Computed values

| Formula | Symmetry | Case | Functional | Remark | Bulk modulus [GPa] |
|---|---|---|---|---|---|
| GaAlBAs3 | P3m1 | - | SevenNet-0 (machine-learned potential) | - | 72 |
| BAl4PSb4 | R3m | - | MACE-MPA-0 (machine-learned potential) | - | 63 |
| Sc2RhPd | P4/mmm | - | HSE06 | - | 134 |
| NaRuF6 | R-3 | - | HISS | doubtful: it relaxed to a cell whose proportions differ from the given one's by over 8% | 4 |
| AgIrZn2 | I-4m2 | - | PBEsol | - | 167 |
| Ba2SrCaAu | P4/mmm | - | PBEsol | - | 19 |
| WIr3 | Pm-3m | - | r2SCAN | - | 377 |
| Mg4SSe2Te | R3m | - | PET-OMat-S (machine-learned potential) | - | 43 |
| CTiV | P3m1 | 1:1 superlattice | GFN1-xTB (tight binding) | doubtful: the cell is unstable against strain in DFT | 163 |
| Pt2AgZn | P4/mmm | - | PET-OMat-S (machine-learned potential) | - | 160 |
| Ni3Ag2AuIn6 | R-3 | - | PET-OMat-S (machine-learned potential) | - | 66 |
| Mg2Sn2P3As | C2 | - | HISS | - | 65 |
| PtPdGeSi | Pmn21 | - | PBEsol | - | 166 |
| Ag2HgGeS2TeSe | P1 | - | MACE-MPA-0 (machine-learned potential) | - | 38 |
| Li2ScBS4 | I-4 | - | PBEsol | - | 49 |
| Ca4MgAg | P4/mmm | - | MACE-MPA-0 (machine-learned potential) | - | 22 |
| Z-phase TaCrN | P4/nmm | - | PBEsol | - | 324 |
| CaLaPdAu | Amm2 | - | PBEsol | - | 65 |
| D022 NbAl3 | - | - | PET-OMAD-S (machine-learned potential) | - | 115 |
| Ag2SnSeTe2 | Cmc21 | - | PBEsol | - | 47 |
| Au2In | Fd-3m | - | WC | - | 118 |
| Li2SrO2 | P-3m1 | - | SevenNet-l3i5 (machine-learned potential) | - | 71 |
| MgCu5 | Cmmm | - | EAM (force field) | doubtful: it relaxed to a cell whose proportions differ from the given one's by over 8% | 108 |
| VMnGa | I4mm | - | PET-OMat-S (machine-learned potential) | - | 139 |